Crystal, System, Method, Remark, Result
aqueous 1:1 reaction of [Fe(H₂O)₆]³⁺ with the SO₃²⁻ anion yielding [Fe(SO₃)(H₂O)₅]⁺ plus H₂O, "ligand, in any protonation state: sulfite", ωB97M-V/C-PCM//B3LYP-D4 with no outer waters, the same calculation in ωB97M-V/SMD missed its lab check, log10 of the stability constant at 25 °C 42.3
aqueous complex formation ([Hg(NH₃)₅]^2+ + NH₃ = [Hg(NH₃)₆]^2+), -, PBE0-D3(BJ)/SMD//B3LYP-D4 with 12 explicit outer waters, the same calculation in ωB97M-V/SMD missed its lab check; the method's mean absolute error on like measurements is 2.2 log units, log10 of the stability constant at 25 °C -3.0
formation of [Mn(H₂PO₄)(H₂O)₅]⁺ from [Mn(H₂O)₆]²⁺ and H₂PO₄⁻ with release of H₂O in aqueous solution, "ligand, in any protonation state: phosphate", r2SCAN-D4/SMD//B3LYP-D4 with 12 explicit outer waters, the same calculation in ωB97M-V/SMD missed its lab check; the method's mean absolute error on like measurements is 1.9 log units, log10 of the stability constant at 25 °C 2.3
displacement of one H₂O from aqueous [Fe(H₂O)₆]³⁺ by F⁻ to form [FeF(H₂O)₅]²⁺, -, ωB97M-V/SMD//B3LYP-D4 with no outer waters, this method missed its lab check; the method's mean absolute error on like measurements is 8.1 log units, log10 of the stability constant at 25 °C 25.4; standard Gibbs energy of reaction (ΔrG°) at 25 °C -145.1 kJ/mol
aqueous equilibrium [GaCl5]²⁻ + Cl⁻ ⇌ [GaCl6]³⁻, -, ωB97M-V/C-PCM//B3LYP-D4 with no outer waters, the same calculation in ωB97M-V/SMD missed its lab check, log10 of the stability constant at 25 °C -6.1
the aqueous equilibrium [Ru(H2O)6]³⁺ + C8H4O4²⁻ ⇌ [Ru(C8H5O4)(OH)(H2O)4]⁺ + H2O, "ligand, in any protonation state: phthalate", LC-ωPBE-D3(BJ)/SMD//B3LYP-D4 with no outer waters, the same calculation in ωB97M-V/SMD missed its lab check; the method's mean absolute error on like measurements is 8.8 log units, log10 of the stability constant at 25 °C 23.4
reaction of [Ni(H₂O)₆]²⁺ with C₄H₅NO₄²⁻ in water to give [Ni(C₄H₅NO₄)(H₂O)₃] and 3 H₂O, "ligand, in any protonation state: L-aspartate", ωB97M-V/SMD//B3LYP-D4 with 12 explicit outer waters, this method missed its lab check; the method's mean absolute error on like measurements is 1.8 log units, log10 of the stability constant at 25 °C 13.5; standard Gibbs energy of reaction (ΔrG°) at 25 °C -76.9 kJ/mol
aqueous-phase complex formation equilibrium [Ga(H₂O)₆]³⁺ + H₂PO₄⁻ ⇄ [Ga(H₂PO₄)(H₂O)₅]²⁺ + H₂O, "ligand, in any protonation state: phosphate", LC-ωPBE-D3(BJ)/SMD//B3LYP-D4 with no outer waters, the same calculation in ωB97M-V/SMD missed its lab check; the method's mean absolute error on like measurements is 8.8 log units, log10 of the stability constant at 25 °C 11.6